Within MEAM (force field), MoPt₂ (Immm, no. 71) (+0.8% biaxial strain in the (100) plane) is found to have an elastic strain energy of 2.363 meV/atom and an average of the two in-plane principal stresses (tension taken as positive) of 3.058 GPa. BN (F-43m) (+4.5% shear strain between [110] and [001]) was studied in GFN1-xTB (tight binding), where its elastic strain energy equals 16.12 meV/atom and its stress in shear equals 19.49 GPa. Within GGA-PBEsol, magnetite (Fe₃O₄) (-3% uniaxial strain along [001]) (remark: doubtful) is found to have an elastic strain energy of 1.583 meV/atom and a uniaxial stress σ (positive in tension) of -2.086 GPa. Cd₃STe₂ (Imm2, no. 44) (-2% biaxial strain in the (001) plane) was studied in r²SCAN, where its elastic strain energy equals 3.468 meV/atom and its average of the two in-plane principal stresses (tension taken as positive) equals -0.893 GPa. Pb₅CdS₅Se (P3m1, no. 156) (-1% uniaxial strain along [0001]) was studied in r²SCAN, where its elastic strain energy equals 0.458 meV/atom and its uniaxial stress σ (positive in tension) equals -0.558 GPa. CsAuF₆ (R3̄m, no. 166) (+0.5% biaxial strain in the (0001) plane) was studied in GGA-PBEsol, where its elastic strain energy equals 0.080 meV/atom and its average of the two in-plane principal stresses (tension taken as positive) equals 0.138 GPa. ordered In₀.₅Ga₀.₅Sb₀.₇₅As₀.₂₅ (P3m1, no. 156) (+3% biaxial strain in the (0001) plane) was studied in PET-MAD-S 1.6 (machine-learned potential), where its elastic strain energy equals 16.06 meV/atom and its average of the two in-plane principal stresses (tension taken as positive) equals 2.728 GPa. α-BeO (-1% biaxial strain in the (10-10) plane) was studied in PET-OMAD-S+D3(BJ) (machine-learned potential), where its elastic strain energy equals 2.106 meV/atom and its average of the two in-plane principal stresses (tension taken as positive) equals -5.112 GPa. Within PET-OMAD-S (machine-learned potential), ZrGe (Cmcm, no. 63) (-1.5% biaxial strain in the (001) plane) is found to have an elastic strain energy of 5.961 meV/atom and an average of the two in-plane principal stresses (tension taken as positive) of -3.445 GPa. Zn5Se3STe (Cm) (+1% biaxial strain in the (001) plane) was studied in Stillinger-Weber (force field), where its elastic strain energy equals 1.682 meV/atom and its average of the two in-plane principal stresses (tension taken as positive) equals 1.139 GPa. Within vdW-DF-cx, ordered Mg₀.₅Hg₀.₅SnP₂ (I4̄, no. 82) (-1.6% uniaxial strain along [001]) is found to have an elastic strain energy of 0.882 meV/atom and a uniaxial stress σ (positive in tension) of -0.676 GPa. Within GGA-PBEsol, Al₄SiC₄ (P6₃mc, no. 186) (+0.75% uniaxial strain along [11-20]) is found to have an elastic strain energy of 0.614 meV/atom and a uniaxial stress σ (positive in tension) of 2.327 GPa.